{"formula": "Li₂Hg₃Cd₆SnTe₄Se₈", "sg": "No. 81", "xc": "G0W0 with spin-orbit coupling", "calculated bandgap [eV]": 1.26}